Computed values

compound, space group, case, functional, remark, result
As₂Mn₂Sr, "P3̄m1, trigonal", "neutral As_Mn defect, (0001) biaxial strain ε = -1.6% (indexed on the ordered crystal's axes), 30 atoms per cell", DFT (LDA), -, density of electronic states g(E) within roughly 0.4 eV on either side of the Fermi level 0.387 states/eV per atom; DOS spin polarization near EF -13.36 %; net magnetic moment of the simulation cell (spin only) 3.244 μB; largest atomic spin magnetic moment 3.705 μB
AuLa₂Pt₃Si₂Sn₂, "C2, monoclinic", -, DFT-PBE, -, density of electronic states g(E) within roughly 0.4 eV on either side of the Fermi level 0.483 states/eV per atom
Sn3Ge2Si, P3m1, "neutral Si vacancy, 24-atom cell", DFT-PBEsol, doubtful, density of electronic states g(E) within roughly 0.4 eV on either side of the Fermi level 0.325 states/eV per atom
MoS₂Se₂Ti, "P3m1, trigonal", "neutral V_S defect (next to 3 Ti), 24-site supercell", GFN1-xTB (tight binding), -, density of electronic states g(E) within roughly 0.4 eV on either side of the Fermi level 0.685 states/eV per atom
ordered Sn₀.₁₂₅Ge₀.₇₅Si₀.₁₂₅, "P3m1, trigonal", "Sb_Sn defect, substitution level 1/4", r²SCAN+rVV10, doubtful, density of electronic states g(E) within roughly 0.4 eV on either side of the Fermi level 0.125 states/eV per atom
MoAlB, C2/c, "V substituting for Mo, 1 in 10", DFT-r2SCAN, -, density of electronic states g(E) within roughly 0.4 eV on either side of the Fermi level 0.211 states/eV per atom
Ni3InBi, P-6m2, -, DFT (LDA), -, density of electronic states g(E) within roughly 0.4 eV on either side of the Fermi level 0.717 states/eV per atom
ZrTaSe2Te2, P2/m, "neutral Zr vacancy, 24-atom cell", DFT-PBEsol, -, density of electronic states g(E) within roughly 0.4 eV on either side of the Fermi level 0.442 states/eV per atom
CGeSiSn, "R3m, rhombohedral", "neutral V_Sn defect, 28-site supercell", revPBE+D3(BJ), -, density of electronic states g(E) within roughly 0.4 eV on either side of the Fermi level 0.251 states/eV per atom
Al₂NP, "C222, orthorhombic", "Se_P defect, at a (110) biaxial strain of +0.8% (ordered structure's axes), site fraction 1/8", DFT-r2SCAN, -, density of electronic states g(E) within roughly 0.4 eV on either side of the Fermi level 0.057 states/eV per atom
C₄MoSi₃, "P3m1, trigonal", "neutral V_Si defect (site 3 of 3), 32-site supercell", DFT-PBEsol, -, density of electronic states g(E) within roughly 0.4 eV on either side of the Fermi level 0.277 states/eV per atom
Co6Ni2Si3Ge, Pm, -, DFT-PBEsol, -, density of electronic states g(E) within roughly 0.4 eV on either side of the Fermi level 0.903 states/eV per atom; DOS spin polarization near EF -14.17 %; largest atomic spin magnetic moment 0.476 μB; ΔE_mix vs. Pm Co₃NiGe₂ and Pm Co₃NiSi₂ 6.878 meV atom⁻¹
body-centered cubic elemental rubidium, -, -, DFT-PBE, -, density of electronic states g(E) within roughly 0.4 eV on either side of the Fermi level 0.910 states/eV per atom
Zr3Ti2Si3, P63/mcm, "Hf substituting for Ti, 12.5% Hf", SCAN, -, density of electronic states g(E) within roughly 0.4 eV on either side of the Fermi level 0.537 states/eV per atom
AlC₂NbTi₂, "P3m1, trigonal", -, DFT-PBE, -, density of electronic states g(E) within roughly 0.4 eV on either side of the Fermi level 0.337 states/eV per atom
CSi₃, "Pm, monoclinic", "As_Si defect (site 9 of 9), substitution level 1/18", GFN1-xTB (tight binding), -, density of electronic states g(E) within roughly 0.4 eV on either side of the Fermi level 0.188 states/eV per atom
AlFe₂O₄ spinel, -, "Ti_Al defect, substitution level 1/4", DFT-PBEsol, -, density of electronic states g(E) within roughly 0.4 eV on either side of the Fermi level 0.445 states/eV per atom; DOS spin polarization near EF -81.81 %; net magnetic moment of the simulation cell (spin only) 35 μB; largest atomic spin magnetic moment 3.758 μB
Li2Ag4SnGe, R-3m, "neutral Ag-on-Ge antisite, 32-atom cell", DFT-PBEsol, doubtful, density of electronic states g(E) within roughly 0.4 eV on either side of the Fermi level 0.222 states/eV per atom
antifluorite dimagnesium stannide, "Fm3̄m, cubic", "Al_Sn defect, substitution level 1/8", DFT (LDA), -, density of electronic states g(E) within roughly 0.4 eV on either side of the Fermi level 0.173 states/eV per atom
Be₂Li, "Fd3̄m, cubic", "neutral Li_Be defect, 48-site supercell", PBE+D4, -, density of electronic states g(E) within roughly 0.4 eV on either side of the Fermi level 0.267 states/eV per atom
S₂Se₂SnTi, "P3m1, trigonal", "P_S defect (site 2 of 2), 12.5% P doping", DFT (LDA), -, density of electronic states g(E) within roughly 0.4 eV on either side of the Fermi level 0.303 states/eV per atom
Ga₂MgSc₂, "P4/mbm, tetragonal", -, DFT-PBEsol, -, density of electronic states g(E) within roughly 0.4 eV on either side of the Fermi level 0.701 states/eV per atom
B20 PtAl, P213, -, DFT-r2SCAN, doubtful, density of electronic states g(E) within roughly 0.4 eV on either side of the Fermi level 0.162 states/eV per atom
lautite (AsCuS), "Pnma, orthorhombic", -, PBE+D4, -, density of electronic states g(E) within roughly 0.4 eV on either side of the Fermi level 0.103 states/eV per atom